Simulation summary

Crystal	Space group	System	experiment	Theory	Result
ZnCd₃Te₄	P4̄3m, cubic	Cdᵢ⁰ defect, supercell of 32 atoms	-	DFT (PBEsol)	calculated widest gap near the Fermi level 0.465 eV; calculated gap between filled and empty levels 0.465 eV
Ba₂PCl	R3̄m, rhombohedral	Se_Cl defect, site fraction 1/7	-	DFT (PBEsol)	substitution energy 1.50 eV
NiCoFe	I4mm, tetragonal	-	-	DFT (PBEsol)	density of states within about 0.4 eV of the Fermi level 1.108 states/eV per atom; spin polarisation near the Fermi level -52.42 %; largest spin moment on one atom 2.495 μB
B1 CaSe	-	-	bulk modulus 51 GPa	DFT (PBEsol)	bulk modulus 52 GPa
GaInSSe	R3m, rhombohedral	2D sheet, thickness of 2 layers	-	optB86b-vdW	electron affinity 4.83 eV
Cd₄Se₃S	Pm3̄m, cubic	-	-	DFT (r2SCAN)	density of states within about 0.4 eV of the Fermi level 0.067 states/eV per atom
Hf3VO8	C2/m	-	-	AM05	magnetic moment 0.08 μB per atom
CoRu	P2/m, monoclinic	-	-	DFT (PBE)	volume 12.3 Å³ per atom